At the PBEsol level, a neutral calcium vacancy in CaMoO₅Si in No. 15 (32-atom cell) shows an average outward displacement of the defect's nearest neighbors of 0.125 Å and a max. displacement of host atoms of 0.219 Å.
According to r2SCAN, a neutral ruthenium-on-tantalum antisite in Ni₄RuTa in No. 216 (24-atom cell) has an average outward displacement of the defect's nearest neighbors of -0.016 Å and a max. displacement of host atoms of 0.053 Å.
According to r2SCAN, a neutral nickel vacancy (site 1 of 3) in Al₆CoNi₃Ru₂ in No. 156 (36-atom cell) has an average outward displacement of the defect's nearest neighbors of -0.050 Å and a max. displacement of host atoms of 0.056 Å.
At the r2SCAN level, a neutral silicon-on-platinum antisite (site 1 of 2) in HfPt₄ScSi₂ in No. 38 (32-atom cell) shows an average outward displacement of the defect's nearest neighbors of -0.037 Å and a max. displacement of host atoms of 0.306 Å.
At the r²SCAN+D3(BJ) level, a neutral sulfur vacancy (site 4 of 6) in NbS₆Te₂W₃ in No. 8 (24-atom cell) shows an average outward displacement of the defect's nearest neighbors of -0.039 Å and a max. displacement of host atoms of 0.059 Å.
According to r2SCAN, a neutral Mo vacancy (site 4 of 4) in Mo5Cr3N8 in Pmm2 (32-atom cell) has an average outward displacement of the defect's nearest neighbors of 0.015 Å and a max. displacement of host atoms of 0.291 Å.
According to r2SCAN, a neutral tungsten-on-molybdenum antisite (next to 8 Mo) in Mo₅W₂ in No. 139 (35-atom cell) has an average outward displacement of the defect's nearest neighbors of 0.002 Å and a max. displacement of host atoms of 0.003 Å.
At the r2SCAN level, a neutral Pd vacancy (next to 4 Cu, 4 Pd and 4 Sn) in Pd2CuSn in P4/mmm (32-atom cell) shows an average outward displacement of the defect's nearest neighbors of -0.043 Å and a max. displacement of host atoms of 0.077 Å.
At the HSE06 level, a neutral chlorine vacancy in Ca₂Cl₂NiO₁₀Te₄ in No. 2 (38-atom cell) shows an average outward displacement of the defect's nearest neighbors of -0.147 Å and a max. displacement of host atoms of 0.377 Å.
According to r2SCAN, a neutral tantalum-on-niobium antisite in CN₄NbTa₄ in No. 156 (40-atom cell) has an average outward displacement of the defect's nearest neighbors of -0.010 Å and a max. displacement of host atoms of 0.012 Å.
According to r2SCAN, a neutral bromine vacancy in potassium calcium bromide (KCaBr₃) in No. 148 (30-atom cell) has an average outward displacement of the defect's nearest neighbors of -0.113 Å and a max. displacement of host atoms of 0.328 Å.
At the r2SCAN level, a neutral aluminum vacancy in gamma titanium monoaluminide (32-atom cell) shows an average outward displacement of the defect's nearest neighbors of 0.008 Å and a max. displacement of host atoms of 0.008 Å.